DFT results

- fluorine interstitial (F_i) in amorphous In-Zn oxide with In:Zn = 2:1, site where it relaxes to a fluoride ion in the -1 charge state, F coordinated to two Zn (1.91, 2.22 Å) and one In (2.37 Å), Fermi level at the CBM, referenced to ½F2: r2SCAN (remark: a learned potential made the glass; not checked against measurements; one site in one model; includes a lasting rearrangement of the glass) defect formation energy E^f[X^q] for q = -1 -2.90 eV
- NiCl* on Ni/Si-terminated NiSi(111) with Si* preadsorbed at 2.6 nm⁻², 1.16 nm² surface supercell: RPBE//rev-vdW-DF2 (remark: the same calculation in rev-vdW-DF2 missed its lab check on clean surfaces) formation energy w.r.t. Ni(s) + HCl(g) + H2(g) -1.28 eV, change in adsorption energy relative to the clean surface (positive = weaker binding) 0.34 eV
- interstitial O2 molecule in amorphous In-Ga-Zn oxide (In:Ga:Zn = 2:1:3), at a site beside a void where it rests at charge 0 as a triplet O2 molecule, O–Zn bonds of 2.28 Å and 2.19 Å, Fermi level at the conduction band minimum, against O2 gas: r2SCAN (remark: a learned potential made the glass; not checked against measurements, and a related check on crystals missed; without dispersion; one site in one model) defect formation energy E^f[X^q] for q = -1 0.11 eV, defect formation energy E^f[X^q] for q = -2 -0.23 eV
- adsorbed SiH3SiH2SiH2 on iPr-amd-precovered (1.3 nm⁻²) Co/Si-terminated CoSi(100), 1.56 nm² cell, iPr-amd: N,N'-diisopropylacetamidinate: RPBE//rev-vdW-DF2 (remark: the same calculation in rev-vdW-DF2 missed its lab check on clean surfaces) E_f (vs. SiH4(g), H2(g)) -0.79 eV
- CH3O* on Rh(111) at an acac precoverage of 1.3 nm⁻², 1.57 nm² cell, acac: acetylacetonate: r2SCAN+rVV10//rev-vdW-DF2 (remark: the same calculation in rev-vdW-DF2 missed its lab check on clean surfaces; the slab's lower magnetic state isn't used) formation energy referenced to gas-phase CH4, H2O and H2 0.77 eV
- Al(CH3)2 adsorbed on Al/Ni-terminated NiAl(110) precovered with 3.0 Me-amd per nm², 1.64 nm² cell, Me-amd: N,N'-dimethylacetamidinate: r2SCAN+rVV10//rev-vdW-DF2 (remark: the same calculation in rev-vdW-DF2 missed its lab check on clean surfaces) formation energy w.r.t. Al(s) + CH4(g) + H2(g) 0.49 eV
- H adatom on Si-terminated PtSi(011) (b < a < c setting) with 2.5 H nm⁻² preadsorbed, 1.58 nm² surface supercell: optB88-vdW//rev-vdW-DF2 (remark: the same calculation in rev-vdW-DF2 missed its lab check on clean surfaces) formation energy relative to H2(g) -0.63 eV, change in adsorption energy relative to the clean surface (positive = weaker binding) 0.01 eV
- interstitial H near the interface of SiO2 on 4H-SiC(1-100), 1.8 Å into the amorphous SiO2 from interface 2, bonded to 1 O at charge +1, bonded to 1 O at charge -1, Fermi level at the VBM of 4H-SiC, against H2 molecules: r2SCAN (remark: one site in one model; not checked against measurements) E^f (q = +1) -0.49 eV
- SiH2SiH2 on the Sc/Si-terminated ScSi(010) surface (c < a < b setting): RPBE//rev-vdW-DF2 (remark: the same calculation in rev-vdW-DF2 missed its lab check) E_f (vs. SiH4(g), H2(g)) -0.94 eV
- interstitial O near the HfO2/Si(001) interface, 0.9 Å into the Si from interface 2, the lower (001) face of Si against HfO2, bonded to 2 Si at charge 0, bonded to 2 Si at charge -2, Fermi level at the VBM of Si, against O2 molecules: HSE06 (remark: one site in one model; its rebonding leaves an atom further out short of a bond; not checked against measurements) E^f (q = -1) 0.04 eV
- HCO adsorbed on Mo(110) precovered with 5.3 I per nm², 1.12 nm² cell: r2SCAN+rVV10//rev-vdW-DF2 (remark: the same calculation in rev-vdW-DF2 missed its lab check on clean surfaces) formation energy referenced to gas-phase CH4, H2O and H2 0.93 eV, change in adsorption energy relative to the clean surface (positive = weaker binding) 0.68 eV
- SiH3SiH2SiH2 adsorbed on Ru/Si-terminated CsCl-type RuSi(110) precovered with 7.2 Cl per nm², 0.97 nm² cell: rev-vdW-DF2 (remark: this method missed its lab check on clean surfaces; the surface itself rearranges; the layer rearranges into a higher form than its reference, and a lower one may exist) E_f (vs. SiH4(g), H2(g)) -1.06 eV
- interstitial O2 molecule in amorphous In-Ga-Zn oxide (In:Ga:Zn = 5:1:6), adjacent to a void, where the 0 charge state is a spin-triplet O2 molecule with one O coordinated to no cation and the other to Zn at 2.32 Å, Fermi energy at the conduction band edge, with respect to gaseous O2: HISS (remark: a learned potential made the glass; not checked against measurements, and a related check on crystals missed; without dispersion; one site in one model) defect formation energy E^f[X^q] for q = -1 -0.03 eV
- CHCHCHC(ads) on the mixed Mo–Si termination of tetragonal MoSi2(110): rev-vdW-DF2 (remark: this method missed its lab check) E_f (vs. CH4(g), H2(g)) 3.82 eV
- interstitial H near the interface of SiO2 on relaxed Si0.75Ge0.25(001), 8.6 Å into the Si0.75Ge0.25 from interface 1, bonded to 2 Si at charge +1, bonded to 1 Si at charge -1, Fermi level at the VBM of Si0.75Ge0.25, against H2 molecules: r2SCAN (remark: one site in one model; its depth differs with its charge; not checked against measurements) E^f (q = -1) 1.79 eV
- atomic O adsorbed on Si-terminated tetragonal WSi2(112) precovered with 12.9 O per nm², 1.24 nm² cell: r2SCAN+rVV10//rev-vdW-DF2 (remark: the same calculation in rev-vdW-DF2 missed its lab check on clean surfaces; the surface itself rearranges; the layer rearranges into a higher form than its reference, and a lower one may exist; may include a further rebuilding of the surface) E_f (vs. H2O(g), H2(g)) -1.19 eV, change in adsorption energy relative to the clean surface (positive = weaker binding) -0.12 eV
- N vacancy near the interface of SiO2 on Si3N4 (model 2), 2.2 Å from interface 2 on the amorphous Si3N4 side, bonded to 3 Si atoms, E_F at the valence-band top of amorphous Si3N4, relative to molecular N2: HISS (remark: one site in one model; not converged with the cell's size; not checked against measurements) E^f (q = +3) -3.34 eV, E^f (q = +2) -0.39 eV
- Sn_Zn near the a-Al2O3/a-InGaZn4O7 interface, 3.7 Å into the amorphous InGaZn4O7 from interface 2, at a site bonded to 5 O, Fermi level at the VBM of amorphous InGaZn4O7, against grey Sn and hcp Zn: HSE06 (remark: one site in one model; a hybrid's energy for a metal is a doubtful reference; not checked against measurements) E^f (q = +2) -4.31 eV
- hydrogen interstitial (H_i) in amorphous Sn-Zn oxide with Sn:Zn = 1:1, mean over 7 sites with 1 Sn + 1 Zn around the site, Fermi level at the conduction band minimum, against ½H2: HSE06 (remark: a learned potential made the glass; not checked against measurements) formation energy E_form at net charge -1, using only hydride-type structures at net charge -1 1.18 eV
- interstitial O near the interface of amorphous HfO2 on amorphous InGaZn4O7, 0.3 Å into the amorphous HfO2 from interface 2, bonded to 1 O at charge +2, bonded to 1 Hf + 1 In + 1 Zn at charge -2, Fermi level at the VBM of amorphous InGaZn4O7, against O2 molecules: r2SCAN (remark: one site in one model; includes a wider rearrangement of the stack; not converged with the cell's size; not checked against measurements) E^f (q = -1) 1.91 eV, E^f (q = -2) 2.86 eV
- V_Si near the Al2O3/Si(001) interface, 4.6 Å inside the Si at interface 1, the upper (001) face against Al2O3, a site bonded to 4 Si, Fermi level at Si VBM, with Si as reservoir: HISS (remark: one site in one model; a nearby site is lower; a lower state of another sort isn't counted; not converged with the cell's size; not checked against measurements) E^f (q = +1) 3.69 eV
- O vacancy in the vicinity of the a-SiO2/a-La2O3 interface, 6.1 Å from interface 1 on the amorphous La2O3 side, bonded to 4 La atoms, E_F at the valence-band top of amorphous La2O3, relative to molecular O2: HSE06 (remark: one site in one model; a nearby site is lower; a lower state of another sort isn't counted; a lower structure may be missing; not checked against measurements) E^f (q = +2) -1.15 eV
- CCCH2CH2CH(O)CO/Ir(100) adsorption system: rev-vdW-DF2 (remark: this method missed its lab check) formation energy referenced to gas-phase CH4, H2O and H2 5.59 eV
- Cl_O in amorphous Ga-Zn oxide (Ga:Zn = 5:1), O site, d(Ga–O) = 1.79, 1.88, 1.91 Å in the defect-free cell, E_F = E_CBM, chemical potentials from ½Cl2 and ½O2: r2SCAN (remark: a learned potential made the glass; not checked against measurements; one site in one model; the ion has left its site, so it's more like an interstitial near a neutral vacancy) defect formation energy E^f[X^q] for q = -1 2.16 eV